{"formula": "Zr26YP27", "sg": "Fm-3m", "xc": "a learned potential, quasi-harmonic to first order, on a structure that the potential relaxed and DFT didn't", "mean linear thermal expansion at 300 K by a learned potential [10⁻⁶/K]": 8.3, "mean linear thermal expansion from 300 to 1000 K by a learned potential [10⁻⁶/K]": 9.0, "mean Grüneisen parameter at 300 K by a learned potential": 1.81, "thermal pressure coefficient at 300 K by a learned potential [MPa/K]": 3.62, "thermal expansion along a at 300 K by a learned potential [10⁻⁶/K]": 8.3, "thermal expansion along b at 300 K by a learned potential [10⁻⁶/K]": 8.3}